| Crystal | Case | Theory | Remark | Transition level above valence band (+1/0) [eV] |
|---|---|---|---|---|
| m-HfO₂ | Al(Hf)-Sn(Hf) | PBE0 | the host may rearrange around Al_Hf–Sn_Hf(+1) | 0.95 |